First-principles data

Within r2SCAN+rVV10, a film of cubic Rh (111) on monoclinic B4C (010) (remark: this method failed a lab check: work of separation) is found to have a work of separation of 4.45 J/m^2.